First-principles data

compound & space group & theory & mean Bader charge (Ba) [e] & mean Bader charge (Ru) [e] & mean Bader charge (O) [e] \\
\hline
barium ruthenium oxide Ba4Ru3O10 & Cmce & r2SCAN meta-GGA & 1.60 & 1.72 & -1.16 \\